Calculated properties

Crystal, System, Functional, Remark, Result
NH-terminated TiN(111) (1 ML of NH on the sites of the next N layer), "C atom (bonded to O and 2 C, and to Ti of the surface) of intact adsorbed hexafluoroacetylacetone (enol), adsorbed at a surface density of 1.08 × 10¹⁴ per cm²", r2SCAN+rVV10, an idealized termination; a bond of the surface opens, C–O bond length 1.39 angstrom; length of the shortest carbon–carbon bond 1.45 angstrom; maximum C–C bond length 1.49 angstrom; C(adsorbate)-Ti(surface) bond distance 2.10 angstrom; vertical offset Δz from the highest non-H atom of the pre-adsorption surface 2.8 angstrom
monoclinic HfO₂, "C_O–La_Hf center, defect charge 0, O site with CN = 4, C1 point symmetry", PBEsol at r2SCAN's lattice, -, C–O bond length at the defect 1.407 angstrom